DFT results

## otherwise clean GaAs(001)-c(4×4)α, reaction AsH3(g) + Cl* → AsH2* + HCl(g) (exchange with a surface group; the molecule's H atom bonds to the surface group's Cl atom, and the rest of the molecule stays on the surface) at a surface Ga atom, with H on a neighbouring As, dimer in the middle of its block, 1.28 nm² surface cell
r2SCAN+rVV10 results
d(H–Cl) at the TS (bond formed): 1.55 Å
R(As-H) in the transition-state geometry, bond broken: 1.81 Å
R(Ga-Cl) in the transition-state geometry, bond broken: 2.48 Å
lower bound on the magnitude of the imaginary frequency at the transition state: 644 cm^-1

## α-cristobalite SiO2(101) surface with 4.9 single silanol groups/nm², reaction O-SiHCl2* + H2 → O-SiH2Cl* + HCl (co-reactant's ligand exchange; following O-H* + SiHCl3 → O-SiHCl2* + HCl; the grafted Si is bonded to one O of the surface), 1.63 nm² surface cell
r2SCAN+rVV10 results
TS bond length of the new H-Cl bond: 1.90 Å
TS bond length of the new Si-H bond: 1.77 Å
H-H distance at the transition state (a bond that the reaction breaks): 0.84 Å
saddle-point distance R(Si···Cl) of the bond broken in the reaction: 2.64 Å
transition-state ν_imag (lower bound): 410 cm^-1

## otherwise uncovered (110) surface of GaSb, reaction H2(g) + Cl* → H* + HCl(g) (exchange with a surface group; the molecule's H atom bonds to the surface group's Cl atom, and the rest of the molecule stays on the surface) at a surface Ga atom, H on an adjacent Sb, 1.58 nm² surface cell
r2SCAN+rVV10 results
d(H–Cl) at the TS (bond formed): 1.43 Å
R(H-H) in the transition-state geometry, bond broken: 1.26 Å
R(Ga-Cl) in the transition-state geometry, bond broken: 2.67 Å
lower bound on the magnitude of the imaginary frequency at the transition state: 225 cm^-1